{"formula": "Ti₄SiC₂S", "sg": "No. 187", "xc": "HSE06", "ΔE_f [eV per atom]": -1.16}